DFT results

SrMgGe3 in Cmcm | r2SCAN | Sr 4d contribution to N(EF) in states per eV per Sr atom: 0.27 | Ge 4s contribution to N(EF) in states per eV per Ge atom: 0.043 | Ge 4p contribution to N(EF) in states per eV per Ge atom: 0.31
SnIn5Sr2 in No. 107 | r2SCAN | absorption cross section per unit volume of a small sphere in water from 400 to 700 nm: 13 μm²/μm³ | absorption cross section per unit volume of a small sphere in water from 700 to 1350 nm: 4.3 μm²/μm³
MnB2H8 in No. 142 | r2SCAN | E above hull: 0.0 meV per atom | crystal binding energy relative to isolated atoms: 3.24 eV atom⁻¹ | ρ: 1.59 g cm⁻³
RhNbSi in No. 62 | r2SCAN (remark: metallic, and in good metals electrons carry most of the heat) | ratio of bulk to shear moduli (K/G): 1.92 | vl: 6.92 km/s | transverse acoustic velocity: 3.84 km/s | Debye-averaged speed of sound: 4.27 km/s | Debye characteristic temperature: 520 K | κL,min: 1.4 W/(m K)
Ga2Ru2YB in No. 123 | r2SCAN | first-neighbor distance r(Ru–B): 2.08 Å | shortest Ga–Ga bond length: 2.47 Å | first-neighbor distance r(Y–B): 2.70 Å
CdTlCsBr4 in No. 11 | r²SCAN+rVV10 | Cs 5p orbital occupancy per atom: 6.0 | mean energy of the filled cesium 5p states measured from the valence band edge: -6.91 eV | Tl 6s orbital occupancy per atom: 2.0 | mean energy of the filled thallium 6s states measured from the valence band edge: -3.41 eV | Tl 6p orbital occupancy per atom: 0.8 | Cd 4d orbital occupancy per atom: 10
CaVC2O6 in No. 148 | r²SCAN+U | elastic constant C11: 205 GPa | elastic constant C12: 81.8 GPa | elastic constant C13: 71.4 GPa | elastic constant C33: 107 GPa | elastic constant C44: 44.8 GPa | elastic constant C14: 26.9 GPa
Sr2Ag3 in Immm | r2SCAN | plasma frequency: 4.26 eV | RMS Fermi velocity: 6.78 ×10⁵ m/s | product of electrical resistivity ρ and carrier mean free path λ: 19.5 ×10⁻¹⁶ Ω m² | minimum plasma frequency: 3.40 eV | ωp,max: 4.90 eV | resistivity × MFP along the best axis: 14.7 ×10⁻¹⁶ Ω m²
LiRh in P-6m2 | r2SCAN | shear modulus: 50.6 GPa | modulus of elasticity: 133 GPa | Poisson's ratio: 0.31 | ρ: 6.95 g cm⁻³ | inverse volume compressibility: 111 GPa | AU: 3.4
Na8As2Po in No. 71 | r²SCAN+rVV10 | EFG Vzz (As): -3.85 ×10²¹ V/m² | ηQ(As): 0.34 | As quadrupolar coupling constant CQ (absolute value): 29.0 MHz | highest NQR transition frequency for As: 14.8 MHz | EFG Vzz (Po): 10.9 ×10²¹ V/m² | ηQ(Po): 0.20
IrRh in No. 123 | r2SCAN | average Bader charge of Rh: 0.11 e | average Bader charge of Ir: -0.11 e
IrNi6Ca3B2 in No. 166 | r2SCAN | spectral width of the hyperbolic regime: 0.00 eV | ⟨ε2^inter⟩ (800–2500 nm): 44
Ru2MoV in No. 123 | r2SCAN | mean Bader atomic volume of vanadium: 8.6 Å³ | mean Bader atomic volume of molybdenum: 14.5 Å³ | mean Bader atomic volume of ruthenium: 16.5 Å³
C18H48Ge4Si in No. 146 | r²SCAN+rVV10 | mean Bader atomic volume of germanium: 17.1 Å³ | mean Bader atomic volume of silicon: 7.4 Å³ | mean Bader atomic volume of carbon: 11.4 Å³ | mean Bader atomic volume of hydrogen: 7.2 Å³
B2 AuCd in Pm-3m | r2SCAN | shear modulus: 14.7 GPa | modulus of elasticity: 42.2 GPa | Poisson's ratio: 0.43 | ρ: 13.6 g cm⁻³ | inverse volume compressibility: 107 GPa | AU: 46 [observed: AuCd (trigonal, P31m): density = 14.02 g/cm³ (298 K, X-ray density, X-ray diffraction)]
FeSrF5 in No. 8 | HSE06 | calculated E_gap: 5.09 eV